Computed values

1. otherwise H-terminated Si(001)-2×1, band of the scissor of SiH2 bonded to Cl and Ge (one mode per cell) at the reacting site after the step SiH2Cl2(g) → SiH2Cl* + Cl* (at the two atoms of one dimer (bare Si and bare Ge)), 2.4 nm² cell: DFT-PBEsol (remark: not checked against measurements; the product may have lower forms; rough, from few k-points) infrared intensity (per cell, summed over both in-plane directions) 160 km/mol
2. hydroxylated α-Al2O3(0001), with 15.3 bridging OH per nm², band of the umbrella of CH3 bonded to O (mixed with the C-C stretch of CH bonded to two C; one mode per cell) at the reacting site after the step O-H* + Hf(MeCp)2Me(OMe) → O-Hf(MeCp)2(OMe)* + CH4, 1.4 nm² cell: DFT-PBEsol (remark: not checked against measurements; the product may have lower forms; rough, from few k-points) infrared intensity (per cell, summed over both in-plane directions) 3.6 km/mol
3. low-cristobalite SiO₂(101) (single-silanol coverage: 4.9 nm⁻²), band of the umbrella of CH3 bonded to O (2 modes per cell) at the reacting site after the step O-H* + SiPh(OMe)3 → O-SiPh(OMe)2* + MeOH, 1.6 nm² cell: rev-vdW-DF2 (remark: not checked against measurements; the product may have lower forms) infrared intensity (per cell, field normal to the surface) 0.9 km/mol
4. (1̄11) facet of monoclinic HfO₂ hydroxylated to 2.3 terminal and 2.3 bridging OH sites per nm², band of the torsion of OH bonded to Hf (the lower in wavenumber of 2 such; one mode per cell) at the reacting site after the step O-H* + HfI4 → O-HfI3* + HI, 1.3 nm² cell: DFT-PBEsol (remark: not checked against measurements; the product may have lower forms; less sure, as it couples to atoms that were held) infrared intensity (per cell, field normal to the surface) 3.7 km/mol
5. β-Si₃N₄(0001) with 6.0 NH₂/nm² and 6.0 NH/nm², band of the antisymmetric deformation of CH3 bonded to Si (4 modes per cell) at the reacting site after the step N-H* + SiMe3Cl → N-SiMe2Cl* + CH4, 1.5 nm² cell: DFT-PBEsol (remark: not checked against measurements; the product may have lower forms) infrared intensity (per cell, field normal to the surface) 7.5 km/mol